First-principles data

PET-OMat-S (machine-learned potential) run on CrPd₃Pt (Cm) finished: θ_D^el = 307.2 K
PET-OMAD-S (machine-learned potential) run on Ta₈Rh₂GaSn (P422) finished: θ_D^el = 273.4 K
PBEsol run on Sr₂SnS₃ (C2/c) finished: θ_D^el = 290.2 K
PBEsol run on CsRb₂CdF₅ (Immm) finished: θ_D^el = 206.6 K
PET-OMat-S (machine-learned potential) run on Co₂Ni₅Ir (I4/mmm) finished: θ_D^el = 445.9 K
HSE06 run on Cu₃Ta₂O₈ (P-1) (remark: not the ground state) finished: θ_D^el = 414.8 K
PBEsol run on VPdS₂ (P-6m2) finished: θ_D^el = 425.7 K
r2SCAN run on Sr₂PbF₆ (Immm) finished: θ_D^el = 311.8 K
PET-MAD-S 1.6 (machine-learned potential) run on Mg₃SnSTe₃ (Cm) finished: θ_D^el = 246.0 K
PBEsol run on TiMn2Sb (Fm-3m) finished: θ_D^el = 496.6 K
PBEsol run on Ca₂Pd₆Ga (C2/m) finished: θ_D^el = 272.7 K
PBEsol run on CuTa₂O₆ (P-1) (remark: not the ground state) finished: θ_D^el = 380.1 K
PBEsol run on Li₂AcBS₄ (I-42m) finished: θ_D^el = 359.0 K
PBEsol run on Ti₃IrO (Cmcm) finished: θ_D^el = 464.6 K
PBEsol run on TaPd₂Zn (P4/mmm) finished: θ_D^el = 340.1 K
PBEsol run on FeTi2Si2 (C2/m) finished: θ_D^el = 609.0 K